First-principles data

- (111) osmium digermanide surface in No. 12: r2SCAN meta-GGA surface energy 1.46 J/m²
- (100) BeZn₂Se₃ surface in No. 44: r2SCAN+rVV10 surface energy 0.60 J/m²
- (010) AlAg₇Ba surface in No. 44: r2SCAN meta-GGA surface energy 0.70 J/m²
- (001) diphosphorus trisulfide surface in No. 13: r2SCAN+rVV10 surface energy 0.14 J/m²
- (011̄5) chromium diboride surface in No. 166: r2SCAN meta-GGA surface energy 2.67 J/m²
- (111̄) BeSi₇B₅₅As₇ surface in No. 1: r2SCAN+rVV10 (remark: may be polar) surface energy 2.82 J/m²
- Ca2AuIn8 in P4/mmm, (112) surface: r2SCAN meta-GGA surface energy 0.57 J/m²
- (111̄) ZnNa₄O₃ surface in No. 9: r2SCAN meta-GGA (remark: may be polar) surface energy 0.69 J/m²
- (101) weberite-type TaLa₃O₇ surface: r2SCAN meta-GGA (remark: may be polar) surface energy 1.14 J/m²
- (100) epsilon-SnCu₃ surface in No. 59: r2SCAN meta-GGA surface energy 1.02 J/m²
- CaGdCoNi3 in R3m, (21-31) surface: r2SCAN meta-GGA surface energy 1.36 J/m²
- (110) CoFe₅B₂ surface in No. 47: r2SCAN meta-GGA surface energy 2.57 J/m²